crystal	space group	system	theory	remark	result
Ca2Ni4ZnP3	C222	S substituting for P (5-fold site), 1 in 9	PET-OMAD-S (machine-learned potential)	-	substitution energy -0.12 eV
tetragonal Pt5SnSb	P4/mmm	Cd dopant on a Sb site, site fraction 1/4	TPSS	doubtful: it includes the strain energy of another functional's geometry	substitution energy 0.50 eV
Ti2PdN	R-3m	(11-20) surface, 4.4 Å film	hybrid DFT (HSE06)	doubtful: it includes the strain energy of another functional's geometry	surface energy 2.12 J/m2
orthorhombic CsAu2P	Cmcm	-	MACE-MPA-0 (machine-learned potential)	-	formation energy -0.45 eV/atom
trigonal SrCoAsO6	P312	(11-20) surface plane, 7.3 Å thick layer	hybrid DFT (HSE06)	-	net magnetic moment 0.22 μB/atom
V4ZnAlC2	P-6m2	(11-20) surface, 5.8 Å film	DFT (PBEsol)	-	density of states within about 0.2 eV of the Fermi level 0.865 states/eV per atom
Zn3STe2	Imm2	-	DFT (PBEsol)	-	shear modulus (Hill average) 26.99 GPa; Young's modulus (Hill average) 69.99 GPa; Poisson's ratio (Hill average) 0.297; longitudinal speed of sound in a polycrystal 4.153 km/s; transverse speed of sound in a polycrystal 2.233 km/s
TiTa4Mo5	P4/mmm	-	PET-OMat-S (machine-learned potential)	-	formation energy -0.15 eV/atom
rhombohedral CdOsF6	R-3	neutral vacant F site, periodic cell with 32 atoms	r²SCAN+rVV10	doubtful: differences from other cells or methods may come from unequal k-meshes, smearings or other settings	largest spin moment on one atom 1.780 μB
NbAlC	P4/nmm	-	hybrid DFT (HSE06)	-	density of states within about 0.2 eV of the Fermi level 0.389 states/eV per atom
trigonal Sc2Rh3Ga	P-3m1	-	PET-OMat-S (machine-learned potential)	-	lowest optical phonon at the zone centre (negative if imaginary) 75.75 cm⁻¹
orthorhombic SrAu2ZnGa	F222	-	DFT (r2SCAN)	-	volume 21.6 Å³/atom